Computed values

MoNaO2 (11-20) (R-3m), 7.1 Å thick film by DFT (r2SCAN) (remark: doubtful: it includes the strain energy of another functional's geometry) → E_surf 1.3 J/m2
MgCdZnS3 (P3m1), Se substituting for S (next to 3 Cd and 3 Zn), 1 in 12 by DFT-PBE (remark: doubtful: it includes the strain energy of another functional's geometry) → ΔE_sub 0.2 eV
YSc2N3 (I4/mmm) by DFT-PBEsol → calculated Eg 0.0 eV
Ga3Lu (Pm-3m), tantalum substitutional on lutetium (Ta_Lu), dopant: Ta, 12.5% by DFT-PBE (remark: doubtful: the k-mesh, or the interpolation on it, may be too coarse) → density of states N(E) averaged over approximately EF ± 0.4 eV 0.298 states/eV per atom
Pd2GeSi (Pmn21) by SevenNet-l3i5 (machine-learned potential) → Voigt–Reuss–Hill shear modulus 29.86 GPa, VRH-averaged elastic modulus E 83.49 GPa
2H-tantalum(IV) sulfide by PBE+D3(BJ) → density of states N(E) averaged over approximately EF ± 0.2 eV 0.747 states/eV per atom
wurtzite indium(III) nitride (P63mc), oxygen substitutional on nitrogen (O_N), dopant: O, 25% by DFT (r2SCAN) → calculated energy of the lowest unoccupied state relative to the highest occupied state 0.000 eV
Al6C3N2 (R-3m), silicon substitutional on nitrogen (Si_N), on 1 of 6 sublattice sites by DFT-PBEsol (remark: doubtful: the moment doesn't fit the electron count, so bands are partly filled on this k-mesh) → total spin magnetic moment of the cell 0.642 μB, max. atomic spin moment ms 0.067 μB
Zr2Ti2VN5 (Imm2) by DFT (r2SCAN) → calculated Eg 0.0 eV
AlN3Sc2 (110) (I4/mmm), 4.4 Å thick film by rev-vdW-DF2 → valence band maximum below the vacuum level 3.8 eV
In2AlGaO6 (R3), neutral O interstitial, 40-atom cell, from the pure elements by DFT-PBE (remark: doubtful: it includes the strain energy of another functional's geometry) → E_f 2.4 eV
MoS2Se2Ta (P3m1), neutral vacancy on the molybdenum sublattice (V_Mo), periodic cell with 24 atoms by r2SCAN+rVV10 → density of states N(E) averaged over approximately EF ± 0.4 eV 0.625 states/eV per atom